First-principles data

When LaVF7 (space group No. 59) is calculated with r2SCAN+U+rVV10, the E_form is -3.65 eV/atom.
When PdTiS2 (space group No. 11) is calculated with r2SCAN+rVV10, the calculated min. direct gap is 0.43 eV.
When CaVO3 (space group No. 14) is calculated with r2SCAN+U, the calculated band-gap energy is 0.66 eV.
When Lu2Cr7N9 (space group No. 148) is calculated with r2SCAN, Reuss's bound at 300 K, the bulk modulus (Reuss bound) at 300 K calculated with r²SCAN is 232.7 GPa.
We ran r²SCAN on Mn3Co2Ge5 (space group P2/m) and found that its E_form is -0.08 eV/atom.
When Pd4Te3 (space group No. 220) is calculated with r²SCAN, the net magnetic moment μ is 0.00 μB/atom.
We ran r²SCAN on BaZr(BO3)2 (barium zirconium borate) (space group No. 167) and found that its compression modulus is 98 GPa.
When KCuTe (space group No. 194) is calculated with HSE, the calculated band-gap energy is 1.65 eV.
We ran HSE on Ag2TcBr6 (space group No. 162) and found that its calculated min. direct gap is 1.94 eV.
We ran r2SCAN+U on Al4Ti3O12 (space group R3m) (no spin) and found that its V/N is 10.1 Å³ per atom.
We ran r²SCAN on Y8TiB12CO2 (space group P-3m1) and found that its compression modulus is 170 GPa.
When AcVGe3 (space group No. 194) (double counting: fixed, bands: r2scan, kelvin: 600) is calculated with r2SCAN+DMFT at 600 K with a fixed double counting, paramagnetic, the PM-state E_gap (DMFT) is 0.0 eV, the DMFT quasiparticle mass enhancement m*/m_b is 1.25, the γ_DMFT per f.u. is 5.9 mJ/(mol K²), the largest long-lived local moment along one axis in paramagnetic DMFT is 0.32 Bohr magnetons and the largest DMFT instantaneous on-site magnetic moment (z component) is 1.89 Bohr magnetons.
When Sc2S3 (scandium sesquisulfide) (space group No. 70) is calculated with r2SCAN+rVV10, the E_form is -2.21 eV/atom. As measured, it has a formation enthalpy of -1171.5 kJ/mol, or -2.4284 eV/atom (298 K).
We ran r2SCAN+rVV10 on La2PNSe4 (space group P21) and found that its net magnetic moment μ is 0.00 μB/atom.
When LiCuAl2S4 (space group No. 82) is calculated with r²SCAN, the E_form is -1.22 eV/atom.
We ran r²SCAN on HfNbCu2 (space group No. 99) and found that its E_form is -0.09 eV/atom.
When the (101) surface of chalcopyrite lithium indium sulfide is calculated with r2SCAN+rVV10, the surface energy per unit area is 0.70 J/m^2.
When Be4NiO5 (space group No. 31) is calculated with HSE, the bulk modulus calculated with the HSE06 hybrid functional is 217 GPa, the shear modulus calculated with the HSE06 hybrid functional is 140 GPa and the HSE06 Young's modulus is 346 GPa.
We ran r2SCAN+rVV10 on Ge2S3F2 (space group No. 20) and found that its density ρ is 2.96 g/cm^3, its decomposition energy ΔE_d (compound minus competing phases) is 34 meV atom⁻¹ and its E_coh per atom is 3.88 eV/atom.
When Co2MnSiO6 (space group P21/c) is calculated with r2SCAN+U (remark: the magnetic order is undecided), the net magnetic moment μ is 0.00 μB/atom.
We ran r²SCAN on Pd5C3Bi (space group P-3) and found that its E_form is -0.05 eV/atom.
When NbVS4 (space group No. 51) is calculated with r2SCAN+rVV10, the compression modulus is 50 GPa.
We ran PBEsol+DMFT at 600 K with a fixed double counting, paramagnetic on La2CoSn4 (space group No. 38) (double counting: fixed, kelvin: 600) and found that its PM-state E_gap (DMFT) is 0.0 eV, its DMFT quasiparticle mass enhancement m*/m_b is 1.30, its γ_DMFT per f.u. is 12.6 mJ/(mol K²), its largest long-lived local moment along one axis in paramagnetic DMFT is 0.40 Bohr magnetons and its largest DMFT instantaneous on-site magnetic moment (z component) is 1.44 Bohr magnetons.
When OsB (space group I41md) is calculated with derived from r2SCAN and from the RPA on formation and cohesion (on r2SCAN's orbitals), the absolute deviation of the functional's formation energy E_f from the RPA value is 0.04 eV/atom.